First-principles data

reaction Mo(N(CH3)2)4(g) + 7/4 CH3OH(g) → Mo(s) + HN(CH3)2(g) + 7/4 CO(g) + 3/2 N2(g) + 6 CH4(g) / RPBE//rev-vdW-DF2 (remark: this method missed its lab check, putting depositions too far uphill) / reaction energy from total electronic energies: -3.82 eV / Gibbs free energy change at 200 °C for gaseous reactants and products each at 1 bar: -9.41 eV / Gibbs free energy change at 300 °C for gaseous reactants and products each at 1 bar: -10.44 eV / Gibbs free energy change at 400 °C for gaseous reactants and products each at 1 bar: -11.47 eV